Calculated properties

We ran r²SCAN+rVV10 on orthorhombic zinc phosphinate (Pmma) and found that its ρ_calc is 2.63 g/cm^3, its decomposition energy (negative if stable) is 47 meV/atom and its cohesive energy of the solid is 3.91 eV per atom.
We ran r²SCAN+rVV10 on trigonal Gd2SnI2 (P-3m1) and found that its ρ_calc is 6.34 g/cm^3, its decomposition energy (negative if stable) is -18 meV/atom and its cohesive energy of the solid is 4.27 eV per atom.